Simulation summary

Within LDA, ML NbOCl2 (structure type: NbOI2) (+2% in-plane biaxial strain, relaxed starting from a polar phase) (remark: not checked against measurements) is found to have a lattice constant along the metal-oxygen chain axis of 3.898 Å, a lattice constant along the halogen-bridged axis of 6.722 Å, a geometric thickness (between the outermost planes of atomic centers) of 3.81 Å, a metal dimerization (long minus short metal-metal distance across the halogen bridges) of 0.829 Å, a 2D polarization (in-plane) of 165 pC/m and an effective charge per metal atom averaged over the polar displacement of 9.8 e.
Within r²SCAN+rVV10, monolayer NbOI2 in the NbOI2-type structure (at -2% strain along the metal-oxygen chain axis with the other axis held, relaxed from a polar start) (remark: not checked against measurements; it has no polar well) is found to have a lattice constant along the metal-oxygen chain axis of 3.816 Å, a lattice constant along the halogen-bridged axis of 7.511 Å, a geometric thickness (between the outermost planes of atomic centers) of 4.60 Å, a metal dimerization (long minus short metal-metal distance across the halogen bridges) of 1.284 Å, a 2D stress along the metal-oxygen chain axis (positive if tensile) of -3.44 N/m and a 2D stress along the halogen-bridged axis (positive if tensile) of -0.08 N/m.
Within PBEsol, ML NbOBr2 (structure type: NbOI2) (-2% in-plane biaxial strain, relaxed starting from a polar phase) (remark: not checked against measurements; it has no polar well) is found to have a lattice constant along the metal-oxygen chain axis of 3.786 Å, a lattice constant along the halogen-bridged axis of 6.826 Å, a geometric thickness (between the outermost planes of atomic centers) of 4.20 Å, a metal dimerization (long minus short metal-metal distance across the halogen bridges) of 0.912 Å, a 2D stress along the metal-oxygen chain axis (positive if tensile) of -3.21 N/m and a 2D stress along the halogen-bridged axis (positive if tensile) of -1.44 N/m.